DFT results

MgBaGeO4 (space group P63) was studied in r2SCAN, where its density equals 4.39 g/cm³, its energy above competing phases equals 50 meV/atom and its cohesive energy equals 5.32 eV/atom.
Within r2SCAN, Mn3YBa2O8 (space group P4/mmm) is found to have a strain at the best match to Ni(001) that keeps its symmetry of 11.1 %, a smallest cell that fits Ni(001) within 2% of 30 Å², a strain at the best simple match to Ni(001) that keeps its symmetry of 11.1 % and a strain at the best simple match to Ni(001) of 11.1 %.
Within r2SCAN, Fe2GdBaO5 (space group P4/mmm) is found to have a formation energy of -2.53 eV per atom.
Measurements on FeF3 (R-3c) find a formation enthalpy of -1042 kJ/mol (298 K). Within r2SCAN+U, FeF3 (space group Pm-3m) is found to have a formation energy of -2.63 eV per atom.